First-principles data

TaF5 adsorbed on bare monoclinic HfO2(-111), coverage 0.76 per nm², reacted: split into TaF4 (on Hf and O) and F (on Hf), 1 Ta-F bond opened
functional: ωB97M-V//r2SCAN+rVV10
remark: not checked against measurements; counts from the monomer, though the vapour can be largely dimers; other products may be lower
reactive adsorption energy relative to the gas-phase molecule (negative = exothermic): -4.11 eV

ZrHfO₄ (Pc), nearest-neighbor Sc_Hf–Hᵢ pair, atomically ordered alloy, global-minimum geometry for each charge state q
functional: HSE06
remark: not checked against measurements
V_rel (q = 0): 1.6 Å3
dE_f/dε for biaxial strain in the (001) plane, tension positive, q = 0: -14 meV/%
strain coefficient of the formation energy for uniaxial stress along [100], tension positive, charge state q = 0: -5 meV/%

Ru (P6₃/mmc), Cl-H complex (off-center substitutional Cl at the Ru site, interstitial H), 96-site cell, pair separation 2.37 Å, no common host neighbours, Cl with 3 and H with 5 Ru neighbours
functional: r2SCAN
d_min(H-Ru): 1.91 Å

α-cristobalite SiO2(101) with 4.9 single silanols per nm², band of the O-H stretch of hydrogen-bonded OH bonded to Si (one mode per cell) at the reacting site before the step O-MoOCl3* + H2O → O-MoOCl2(OH)* + HCl (earlier: MoOCl4 binds at O-H and loses Cl as HCl), 1.6 nm² cell
functional: PBEsol
average length of the bonds undergoing the stretching vibration: 0.985 Å

SiH₄ adsorbed on Co/Si-terminated CoSi(100) precovered with 1.9 (EtCp) per nm², slab cell with a surface area of 1.56 nm²
functional: rev-vdW-DF2
remark: it may split as it lands
net Bader charge of the adsorbate: -0.11 e
Δφ on adsorption: 0.16 eV
highest adsorbate normal-mode frequency (harmonic approximation): 2098 1/cm

vacancy-compensated La-doped Pca2₁ HfO₂ (La on 6.25% of cation sites, vacancies on 1.56% of O sites) with the dopants filling adjacent cation planes normal to b in turn, fully relaxed Hf₃₀La₂O₆₃ supercell, single-domain, x_1 along the long axis and x_3 along P, with P referenced to fluorite
functional: r2SCAN
remark: not checked against measurements
C11: 334 GPa
C22: 380 GPa
C33: 379 GPa
C23: 127 GPa
C13: 94 GPa
C12: 130 GPa

F_O defect in a-Ga-Zn-O (Ga/Zn = 1/5), mean over sites, E_F = E_c, versus ½F₂ and ½O₂
functional: HSE06 (relaxed in HSE06)
remark: a learned potential made the glass; not checked against measurements
defect formation energy, q = +1: -0.59 eV

bare GaN(10-10), surface Ga atom (bonded to 3 N, and to N of the adsorbate; level with the adsorbate-free surface's top heavy atom) beside intact adsorbed SiH3(NiPr2), coverage 1.01 per nm²
functional: PBEsol ΔSCF on r2SCAN+rVV10 geometries
remark: its lab check passed, but had no case like this; its calibration, in a metal, may not carry over; at best metastable, as a reacted form is lower
binding energy E_b of the gallium 2p3/2 level with respect to the vacuum level of the surface without adsorbates (calibrated to one measured line): 1121.84 eV

EtSH adsorbed on hydroxylated tetragonal SrTiO3(001), SrO-ended, with 3.3 OH that bridge two Sr and 3.3 lattice OH per nm², coverage 0.83 per nm², reacted: split into C2H5S (on Sr) and H (on O), 1 S-H bond opened
functional: RPBE-D3//r2SCAN+rVV10
remark: not checked against measurements; the real surface's reconstruction is left out; the surface is metastable, as it has a lower form; other products may be lower
reactive adsorption energy relative to the gas-phase molecule (negative = exothermic): -1.16 eV

second transition state in the aqueous cleavage of the Si-C bond of Si(OSiH₃)₂(OH)-CH₃ (a low-k organosilicate cluster model) by NH₂O⁻, 3 further explicit waters, etchant at 1 mol/L, associative path; at this point: Si-C breaks and H transfer
functional: ωB97M-V/SMD//B3LYP-D4
Wiberg index of the scissile Si–C bond to the leaving group: 0.34
central Si atomic charge (IAO): 1.75 e
IAO atomic charge on the departing C atom: -0.92 e

tetragonal TiPbO₃ (P4mm), Se_O defect, Wyckoff 1b site, 1-fold coordinated by Ti, mean neighbour distance 1.76 Å
functional: r2SCAN with HSE06 band edges
remark: the host's gap is unsure
trap level E_t − E_v (+1/0): 0.70 eV
donor ionization energy (+1/0): 2.36 eV

amorphous In₂O₃ containing an O_i defect, site where the defect resides as a peroxide in charge state 0, first O coordinated by In (2.21, 2.42 Å), second O by In (2.25, 2.32, 2.56 Å), Fermi level at the conduction band minimum, relative to ½O₂
functional: HISS
remark: a learned potential made the glass; not checked against measurements, and a related check on crystals missed; one site in one model
defect formation energy, q = 0: 0.74 eV
defect formation energy, q = -2: -1.89 eV

Pca21 ZrO₂ with S replacing 3.12% of the anions, stress-free Zr₃₂O₆₂S₂ supercell, lowest-barrier unconstrained polarization reversal pathway found in 32 f.u.
functional: LDA
remark: not checked against measurements
polarization switching barrier: 31.6 meV per formula unit

WS₂ (2H, freestanding monolayer, 2% biaxial tension) with F in place of one S atom
functional: HSE06
remark: a lower bound, as the guest's own compounds aren't counted; not checked against measurements
ΔE_f, neutral charge state, W-rich, F supplied by F₂ gas: -1.21 eV
ΔE_f, neutral charge state, S-rich, F supplied by F₂ gas: 0.14 eV

sapphire (Al₂O₃), nearest-neighbor Zr_Al–Zr_Al pair, charge -1, spin 1/2, about Ci symmetry, nucleus: Al with 6 O at 1.74 to 2.05 Å, 3.33 Å from the atom with the most spin, mean of 2 alike
functional: r2SCAN on HSE06 geometries
remark: the isotropic part lacks core polarization
isotropic hyperfine parameter a for ²⁷Al: 18.1 MHz
b(²⁷Al) = (A_∥ − A_iso)/2: 1.09 MHz

adsorbate-free W₂N(001) (tetragonal, β-Mo₂N prototype), ordered monolayer of the amine C12H27N (R-NH2 → RNH2*, R = dodecyl)
functional: r2SCAN+rVV10 on rev-vdW-DF2 geometries
remark: this kind of calculation missed its lab check
coverage Γ with the lowest energy per adsorbed molecule (3.64 or 5.46): 3.64 molecules/nm²